Computed values

compound  system  theory  remark  enthalpy change from the free reactants at 298 K [kJ/mol]
reaction intermediate of RuH$_2$(PF$_3$)$_3$ + H$_2$ → RuH$_4$(PF$_3$)$_3$ (oxidative addition, gas phase)  on the singlet surface, new bonds made with the old ones still present  PW6B95-D3(BJ)//ωB97X-D3(BJ)  not checked against measurements  -76.2
gas-phase encounter complex of HfI$_4$ and Si(NH$_2$)(OSiH$_3$)$_3$ leading to Hf(NH$_2$)I$_3$ and SiI(OSiH$_3$)$_3$  singlet; second reactant: a molecular model of an amino group on oxide; surface modeled: silicon oxynitride  r²SCAN-D4//ωB97X-D3(BJ)  not checked against measurements  -96.9